Simulation summary

tetragonal VRbCs2OF5 in I4mm, tetragonal was studied in DFT-HSE06 (remark: doubtful: it includes the strain energy of another functional's geometry), where its heat of formation equals -2.99 eV per atom.

orthorhombic SnCuNi2 in Amm2, orthorhombic was studied in SevenNet-0 (machine-learned potential), where its heat of formation equals -0.15 eV per atom.